Computed values

W₄GeSi₇ in #25 was studied in BEEF-vdW, where its energy of formation equals -0.2 eV per atom.
Within r2SCAN, K2MgGeTe4 in I-42m is found to have an energy of formation of -0.9 eV per atom.
Within LDA, Zr₃NbN₄ (zirconium niobium nitride) in #221 is found to have an energy of formation of -2.0 eV per atom.
Within PBEsol, MgAl₂ZrO₆ (magnesium aluminum zirconium oxide) in #164 is found to have an energy of formation of -3.0 eV per atom.